We ran r2SCAN+rVV10 on the reaction H(g) → H(surface) on initially bare W(110), after adsorbing 7.1 H per nm² (0.85 nm² cell) (remark: this method missed its lab check) and found that its mean reaction energy between zero coverage and this coverage is -3.19 eV.
When an O atom (bonded to 3 In and 1 Ga; 3.79 Å from the defect) at an O vacancy holding two H (charge +2; as one H on metal and a hydroxyl; the missing O was bonded to 3 In and 1 Zn; nearest metals Zn at 1.8 Å, In at 2.1 Å, In at 2.4 Å, In at 2.4 Å and Ga at 3.8 Å) in a-InGaZnO (In:Ga:Zn = 2:1:1) is calculated with LAK on r2SCAN geometries (remark: such values missed their lab check; a learned potential made the glass; the sign means little, as η is near 1), the nuclear quadrupole coupling constant C_Q of ¹⁷O is 1.26 MHz.
We ran transition-state theory on optB88-vdW//r2SCAN+rVV10 on the reaction [C5H9N2]* + RuO4 → [C5H9N2]O2RuO2* at a full inhibitor layer of 1,3-dimethylimidazol-2-ylidene (bound by IMe + H* → C5H9N2*; 0.7 per nm²) on methylated a-SiO2 (SiOCH model) with 2.8 Si-CH3 and 1.4 OH per nm² (1.45 nm² supercell, gas pressure 10 Pa) (remark: not checked against measurements; a product has no bond to the surface, and might desorb; an unconfirmed saddle; one patch of a glass that a learned potential made; the product can fall back, so it assumes a further step that takes 1 s; the slab may have a lower form; with estimated vibrations) and found that its log10 of the net rate per site in s⁻¹ at 150 °C, ignoring competing reactions is -4.8, its log10 of the net rate per site in s⁻¹ at 250 °C, ignoring competing reactions is -6.3 and its log10 of the net rate per site in s⁻¹ at 350 °C, ignoring competing reactions is -7.4.
When gaseous Ru(MeCp) (name: (methylcyclopentadienyl)ruthenium) is calculated with ωB97M-V//ωB97X-D3(BJ), the ΔEel(doublet → quartet) is 0.30 eV.